DFT results

crystal	space group	system	functional	remark	result
RbTaI6	R-3m	-	PET-MAD-S 1.6 (machine-learned potential)	doubtful: it relaxed to a cell whose proportions differ from the given one's by over 8%	C11 10.67 GPa; C12 12.17 GPa; C13 7.37 GPa; C33 24.65 GPa; C44 5.39 GPa
La2Er2In2O	I4/mmm	-	SevenNet-l3i5 (machine-learned potential)	-	V/N 27.0 Å³ per atom
BaSr4O5	C2/m	-	r2SCAN meta-GGA	-	calculated bandgap 3.40 eV
HgCdSSe	Cm	-	HSE06 hybrid DFT	-	E_form -0.50 eV/atom
NbV2Ge6	C222	-	r2SCAN meta-GGA	-	V/N 15.0 Å³ per atom
Co4CuNiAl2	Cmmm	-	GGA-PBEsol	-	magnetic moment per atom 0.59 Bohr magnetons per atom
alpha-Li3N	-	biaxially strained by +2% in the (0001) plane	r2SCAN meta-GGA	-	E_strain 4.129 meV/atom; direction-averaged in-plane stress σ_ip (positive for tension) 2.922 GPa
AsFBr2	Cm	cell parameters taken from AsFCl2	HSE06+D3(BJ)	doubtful: it relaxed to a cell whose proportions differ from the given one's by over 8%	calculated lowest direct bandgap 4.231 eV; directionally averaged hole effective mass (harmonic mean) 1.224 m_e
B2S2O9	C2	-	r2SCAN+D3(BJ)	-	directionally averaged hole effective mass (harmonic mean) 2.574 m_e
HfTaSnTe6	P3m1	uniaxial [11-20] strain of +3%, laterally clamped	rev-vdW-DF2	-	calculated bandgap 0.00 eV
LiCuSe	P6_3/mmc	-	DFT-LDA	doubtful: it relaxed to a cell whose proportions differ from the given one's by over 8%; without LO-TO splitting	maximum zone-center phonon frequency (no LO-TO splitting) 389 cm⁻¹
InGaCl6	C2	-	DFT-LDA	doubtful	m_e* 0.45 m_e
Co9InSn2	P-3m1	-	GGA-PBEsol	-	calculated bandgap 0.00 eV
Na2LiAg3C6	R32	-	DFT-LDA	-	directionally averaged hole effective mass (harmonic mean) 1.480 m_e
FeCoPtNi5	Pmm2	-	HSEsol	-	calculated bandgap 0.00 eV
HfZrO4	Cmmm	-	TM	-	calculated lowest direct bandgap 3.671 eV